Simulation summary

| formula | system | functional | remark | minimum harmonic wavenumber among the band's modes [cm-1] | highest harmonic frequency in the band [cm-1] |
|---|---|---|---|---|---|
| otherwise H-covered Si(001)-2×1 | band of the antisymmetric Ge-H stretch of GeH3 bonded to Ge (2 modes per cell) at the reacting site after the step GeH4(g) → GeH3* + H* (at the two atoms of one dimer (bare Si and bare Ge)), 2.4 nm² cell | r2SCAN+rVV10 | the product may have lower forms | 2138 | 2144 |